Simulation summary

CoPtCu2 in P4mm, (110) surface, 7.5 Å film
functional: DFT (LDA)
workfunction: 5.3 eV

AgAuMg2Ba in I4mm, no. 107, (100)-oriented surface, 6.7 Å film
functional: DFT (r2SCAN)
workfunction: 3.2 eV

Ni5Pd4Fe4, (100) slab, about 9 Å thick (on the ordered crystal's own axes), with Mn for the outermost Fe
functional: DFT (r2SCAN)
workfunction: 4.4 eV

InZnNiPd in F-43m, no. 216, (110)-oriented surface, 10.9 Å film
functional: GAM
workfunction: 4.4 eV

CuRh4Zr5 in P4/mmm, no. 123, (110)-oriented surface, 4.6 Å film
functional: hybrid DFT (HSE06)
workfunction: 3.8 eV

V4SiSe8 in F-43m, (001) surface, 10.0 Å film
functional: DFT (PBEsol)
workfunction: 4.7 eV

Ag2AsS3 in Imm2, (010) surface, 17.1 Å film
functional: DFT (PBEsol)
workfunction: 5.5 eV

CrPd2Au6 in C2/m, (010) surface, 6.0 Å film
functional: DFT (PBEsol)
remark: not the ground state
workfunction: 5.1 eV

WNb2, (001) slab, about 10 Å thick, with Mo for the outermost Nb
functional: vdW-DF
workfunction: 3.4 eV

InCuAgSc in F-43m, no. 216, (110)-oriented surface, 9.2 Å film
functional: HSE12
workfunction: 4.1 eV

SnPd2P in Pnma, no. 62, (100)-oriented surface, 13.8 Å film
functional: MS-B86bl
workfunction: 4.3 eV

AgAu in Pmma, no. 51, (001)-oriented surface, 20.0 Å film
functional: PBEsol+D3(BJ)
workfunction: 5.1 eV

Hf2Ta2S3Se5 in Pm, sheet, 1 layer
functional: rev-vdW-DF2
remark: doubtful
workfunction: 5.3 eV

CrW5 in C2/m, no. 12, (100)-oriented surface, 9.3 Å film
functional: DFT (PBEsol)
workfunction: 4.5 eV

RhTiAs, (110) slab, about 8 Å thick (on the ordered crystal's own axes), with Bi for the outermost As
functional: DFT (r2SCAN)
workfunction: 4.1 eV

TiVMo2N4 in P-6m2, (11-20) surface, 7.0 Å film
functional: WC
workfunction: 3.7 eV

Zr3ScY2N6 in C2/m, no. 12, (010)-oriented surface, 14.7 Å film
functional: hybrid DFT (HSE06)
workfunction: 2.7 eV

dirhodium trioxide(II), (010)-oriented surface, 7.7 Å film
functional: DFT (r2SCAN)
workfunction: 5.6 eV

Mo2WGe6 in Fmmm, no. 69, (100)-oriented surface, 4.7 Å film
functional: DFT (r2SCAN)
workfunction: 4.6 eV

PtCu4, (001) film, about 7 Å thick, with Co for the outermost Cu
functional: hybrid DFT (HSE06)
workfunction: 4.5 eV

Hf2PtAu in P21/m, (010) surface, 8.7 Å film
functional: DFT (LDA)
workfunction: 4.0 eV

Mo2Ta5 in I4/mmm, no. 139, (100)-oriented surface, 4.8 Å film
functional: hybrid DFT (HSE06)
workfunction: 3.7 eV

YNiCu in Pmma, (100) surface, 10.0 Å film
functional: WC
workfunction: 3.3 eV

BiAuPd2, (110) slab, about 9 Å thick, with Ag for the outermost Au
functional: DFT (r2SCAN)
workfunction: 4.5 eV

HfSTe in P2/m, sheet, 4 layers
functional: DFT (PBEsol)
workfunction: 5.1 eV

ZnIr4Fe, (110) slab, about 8 Å thick
functional: DFT (LDA)
remark: not the ground state
workfunction: 5.2 eV

InAuSb in P3m1, no. 156, (11-20)-oriented surface, 12.2 Å film
functional: HSEsol
workfunction: 4.5 eV

Ni4S in P-421c, no. 114, (001)-oriented surface, 10.0 Å film
functional: MS1
workfunction: 4.3 eV

Ir4Mg in I4/m, no. 87, (110)-oriented surface, 12.9 Å film
functional: DFT (r2SCAN)
workfunction: 5.1 eV

L10 CdPd, (110)-oriented surface, 10.6 Å film
functional: DFT (r2SCAN)
workfunction: 4.2 eV

NiPdPt2Fe2 in Cm, no. 8, (010)-oriented surface, 7.6 Å film
functional: HSE12
workfunction: 4.6 eV

Nb3Br8 in P-3m1, sheet, 2 layers
functional: DFT (LDA)
workfunction: 4.7 eV